First-principles data

According to ωB97X-D3(BJ), gaseous C2H3 (name: vinyl radical) has a Hirshfeld charge of the CH group of -0.01 e, a Hirshfeld charge of the CH2 group of 0.01 e, a Hirshfeld Nα − Nβ for the CH group of 0.89 and a Hirshfeld Nα − Nβ for the CH2 group of 0.11.